First-principles data

| Compound | Symmetry | Functional | Remark | Enthalpy of formation [eV per atom] | measured |
|---|---|---|---|---|---|
| Y2AsTe | R-3m | SCAN | - | -1.7 | - |
| V-Pd-Au compound VPd2Au | P4/mmm | mBEEF | - | -0.3 | - |
| Sn5S2Se2Te | R3m | SG4 | doubtful: it includes the strain energy of another functional's geometry | -0.4 | - |
| NbFr2SeI4Cl | I4mm | PET-MAD-S 1.6 (machine-learned potential) | - | -1.4 | - |
| NaTlS5 | Cm | PBEsol | - | -0.3 | - |
| KTlS (potassium thallium sulfide) | P21/m | PBEsol | - | -0.7 | - |
| Ba3ZnO (barium zinc oxide) | Pm-3m | PBEsol | - | -1.0 | - |
| CdGeAs2 | P-4m2 | HSE06 | doubtful: it includes the strain energy of another functional's geometry | -0.1 | CdGeAs2 (I-42d): formation enthalpy -64.8 kJ/mol |
| V2GeO | R3m | PBEsol | - | -1.0 | - |
| Ni3Co2Cu | P-3m1 | r²SCAN+rVV10 | - | 0.1 | - |
| Ca2ScTaO6 (calcium scandium tantalum oxide) | I4/m | PBEsol | - | -3.2 | - |
| Hf3TiC4 (hafnium titanium carbide) | I4/mmm | r²SCAN+SOC | - | -1.1 | - |
| MgAl2F8 | C2/m | vdW-DF2 | - | -3.8 | - |
| CdMgSe2 (cadmium magnesium selenide) | Pmc21 | PBEsol | - | -0.9 | - |
| Zr2PtS3Te3 | Cm | r²SCAN+rVV10+SOC | doubtful: it includes the strain energy of another functional's geometry | -1.1 | - |
| LaPbSbO6 | P312 | revTPSS | doubtful: it includes the strain energy of another functional's geometry | -1.9 | - |
| SnHg4Se4Te | I-4m2 | PBEsol | - | -0.2 | - |
| Sc-Rh-Cu-Al compound ScRhCuAl | F-43m | HSE06 | - | -0.8 | - |
| PtNi2Ga3 | P4/mmm | PET-OMat-S (machine-learned potential) | - | -0.4 | - |
| In2Cu2Zn2TiZr | P-4m2 | r²SCAN+SOC | - | -0.1 | - |
| tetragonal CsN3 | - | PET-MAD-S 1.6 (machine-learned potential) | - | -0.3 | formation enthalpy -2.4 kcal/mol (298 K) |
| Ba2CdS3 (barium cadmium sulfide) | Immm | r2SCAN | - | -1.8 | - |
| MgSi2O5 | Cmcm | optB88-vdW | doubtful: it includes the strain energy of another functional's geometry | -2.8 | - |
| Zn3HgSnS3Te2 | Cm | PBEsol | - | -0.4 | - |